Calculated properties

With r²SCAN, we obtain for YOF (C2/c) (temperature: 1000, phases: crystal) a volume of the crystal at 1000 K from ab initio molecular dynamics of 14.07 Å^3/atom.